Task: estimate the HSE06 result for a dangling bond on an N atom bonded to three Ga, near the Al<sub>2</sub>O<sub>3</sub>–GaN(0001) interface (1.1 Å into the GaN from interface 2, the N face, (000-1), of GaN against Al2O3, total charge 0, reaction: among the atoms of N• + H2, a step that breaks N-H and forms N-H) (remark: one path at one site in one model; a more direct path may be much lower; the dangling bond's spin starts on another atom; not checked against measurements).
Answer: energy of the transition state relative to the neutral dangling bond alone and H2 in the gas 0.87 eV

Task: estimate the r2SCAN+rVV10 result for an N dangling bond (backed by two Si) near the interface of Si3N4 on the polar faces of GaN (5.5 Å into the amorphous Si3N4 from interface 1, the Ga face, (0001), of GaN against Si3N4, total charge 0, reaction: N• + H2 → N-H + H) (remark: one path at one site in one model; the released atom ends up bonded, not free; not checked against measurements).
Answer: energy of the transition state relative to the neutral dangling bond alone and H2 in the gas 1.01 eV, energy of the final state relative to the neutral dangling bond alone and H2 in the gas -0.06 eV and reaction energy from separated reactants to separated products -0.02 eV